{"formula": "the gas-phase reaction AsMe2(NEt2) → AsMe2 + NEt2", "xc": "ωB97M-V//PBE0-D3(BJ)", "remark": "not checked against measurements", "ΔH_diss(298 K) of the bond [kJ mol⁻¹]": 230.1, "ΔG_rxn at 298 K and 1 bar [kJ mol⁻¹]": 173, "ΔG_rxn at 500 K and 1 bar [kJ mol⁻¹]": 133, "ΔG_rxn at 700 K and 1 bar [kJ mol⁻¹]": 95}
{"formula": "gas-phase reaction W(OMe)5 → W(OMe)4 + OMe", "xc": "ωB97M-V//PBE0-D3(BJ)", "remark": "not checked against measurements", "ΔH_diss(298 K) of the bond [kJ mol⁻¹]": 303.2, "ΔG_rxn at 298 K and 1 bar [kJ mol⁻¹]": 256, "ΔG_rxn at 500 K and 1 bar [kJ mol⁻¹]": 223, "ΔG_rxn at 700 K and 1 bar [kJ mol⁻¹]": 190}
{"formula": "gas-phase reaction GaBr3(AsH3) → GaBr3 + AsH3", "xc": "r2SCAN-D4//PBE0-D3(BJ)", "remark": "this method missed its lab check", "ΔH_diss(298 K) of the bond [kJ mol⁻¹]": 46.9}
{"formula": "gas-phase reaction SiMe(NMe2)3 → Si(NMe2)3 + Me", "xc": "PBE0-D3(BJ)", "ΔH_diss(298 K) of the bond [kJ mol⁻¹]": 371.9, "entropy of reaction, ΔS_rxn (T = 298 K, P = 1 bar) [J/(mol K)]": 177}
{"formula": "the gas-phase reaction Re(CF3)(CO)5 → Re(CO)5 + CF3", "xc": "ωB97M(2)//PBE0-D3(BJ)", "ΔH_diss(298 K) of the bond [kJ mol⁻¹]": 300.3}
{"formula": "the gas-phase reaction GeCl2(SMe2) → GeCl2 + Me2S", "xc": "r2SCAN-D4//PBE0-D3(BJ)", "remark": "not checked against measurements", "ΔH_diss(298 K) of the bond [kJ mol⁻¹]": 85.5}
{"formula": "gas-phase reaction As(NMe2)2 → As(NMe2) + NMe2", "xc": "PBE0-D3(BJ)", "remark": "not checked against measurements; a ground state's spin is unsure", "ΔH_diss(298 K) of the bond [kJ mol⁻¹]": 228.1, "entropy of reaction, ΔS_rxn (T = 298 K, P = 1 bar) [J/(mol K)]": 168}
{"formula": "the gas-phase reaction Mo(iPrCp)2H2 → Mo(iPrCp)2H + H", "xc": "PBE0-D3(BJ)", "remark": "not checked against measurements", "ΔH_diss(298 K) of the bond [kJ mol⁻¹]": 269.2, "entropy of reaction, ΔS_rxn (T = 298 K, P = 1 bar) [J/(mol K)]": 124}
{"formula": "the gas-phase reaction Mg(acac)2(thf) → Mg(acac)2 + THF", "case": "acac: acetylacetonato, thf: tetrahydrofuran", "xc": "r2SCAN-D4//PBE0-D3(BJ)", "remark": "not checked against measurements", "ΔH_diss(298 K) of the bond [kJ mol⁻¹]": 54.5}
{"formula": "gas-phase reaction P(vinyl)Cl2 → PCl2 + vinyl", "xc": "CCSD(T)//PBE0-D3(BJ)", "remark": "not checked against measurements", "ΔH_diss(298 K) of the bond [kJ mol⁻¹]": 326.8}
{"formula": "gas-phase reaction NiBr → Ni + Br", "xc": "ωB97M(2)//PBE0-D3(BJ)", "remark": "a ground state's spin is unsure", "ΔH_diss(298 K) of the bond [kJ mol⁻¹]": 355.8}
{"formula": "gas-phase reaction GaCl2(O2CH) → GaCl2 + O2CH", "xc": "PBE0-D3(BJ)", "remark": "not checked against measurements", "ΔH_diss(298 K) of the bond [kJ mol⁻¹]": 414.7, "entropy of reaction, ΔS_rxn (T = 298 K, P = 1 bar) [J/(mol K)]": 188}
{"formula": "gas-phase reaction NbPhF4 → NbF4 + Ph", "xc": "CCSD(T)//PBE0-D3(BJ)", "remark": "not checked against measurements", "ΔH_diss(298 K) of the bond [kJ mol⁻¹]": 282.2}
{"formula": "gas-phase reaction MoCl5(NH3) → MoCl5 + NH3", "xc": "PBE0-D3(BJ)", "remark": "this method missed its lab check", "ΔH_diss(298 K) of the bond [kJ mol⁻¹]": 102.5, "entropy of reaction, ΔS_rxn (T = 298 K, P = 1 bar) [J/(mol K)]": 150}
{"formula": "the gas-phase reaction Ta(iPr)Cl4 → TaCl4 + iPr", "xc": "ωB97M-V//PBE0-D3(BJ)", "ΔH_diss(298 K) of the bond [kJ mol⁻¹]": 191.1, "ΔG_rxn at 298 K and 1 bar [kJ mol⁻¹]": 134, "ΔG_rxn at 500 K and 1 bar [kJ mol⁻¹]": 96, "ΔG_rxn at 700 K and 1 bar [kJ mol⁻¹]": 59}
{"formula": "the gas-phase reaction Pd(MeCp)(allyl) → Pd(allyl) + MeCp", "xc": "PBE0-D3(BJ)", "remark": "not checked against measurements", "ΔH_diss(298 K) of the bond [kJ mol⁻¹]": 297.0, "entropy of reaction, ΔS_rxn (T = 298 K, P = 1 bar) [J/(mol K)]": 208}